DFT results

compound & system & theory & remark & infrared intensity (per cell, summed over both in-plane directions) [km/mol] \\
\hline
fully passivated Si(100)-2×1 with one NH$_2$ on each dimer atom along one side of the row and one H on each along the other & band of the wag of NH2 bonded to Hf and Si (one mode per cell) at the reacting site after the step N-H* + HfCl4 → N-HfCl3* + HCl, cell area 1.2 nm² & DFT-PBEsol & not checked against measurements; the product may have lower forms; rough, from few k-points & 350 \\
a-SiO$_2$ surface at a coverage of 4.1 OH/nm² & band of the O-H stretch of hydrogen-bonded OH bonded to Si (one mode per cell) at the reacting site before the step O-H* + Si(nPr)(OMe)3 → O-Si(nPr)(OMe)2* + MeOH, cell area 1.5 nm² & DFT-PBEsol & not checked against measurements; one small patch, and a learned potential made the glass; rough, from few k-points & 720 \\